Computed values

At the hybrid DFT (HSE06) level, Pt_{i} (q = 0) in Ge2PdPt7Si6 (Pm, #6) (supercell of 32 atoms) shows a DOS within ~0.4 eV of E_F of 0.199 states/eV per atom.

According to DFT (r2SCAN), Pb_{Al} (13-fold site) in beta-Al9Mn3Si (1 out of 18) has a lattice parameter a of 7.551 Å, a c-axis length of 7.764 Å, an average distance from the dopant site to its 13 nearest neighbors of 2.934 Å and a relative variation of the volume per atom of 3.215 %.

According to DFT (r2SCAN), v_{Ca} (q = 0) in CaMg2S3 (P-3m1, #164) (supercell of 24 atoms) (remark: doubtful: the moment doesn't fit the electron count, so bands are partly filled on this k-mesh) has a calculated largest spacing between adjacent energy levels near the Fermi level of 3.363 eV and a calculated energy gap between occupied and unoccupied states of 0.000 eV.

At the r2SCAN+D3(BJ) level, v_{F} (q = 0) in F4K2Pd (P4/mmm, #123) (28-atom simulation cell, with respect to the elemental phases) (remark: doubtful: it includes the strain energy of another functional's geometry) shows a formation energy E_f of 4.19 eV.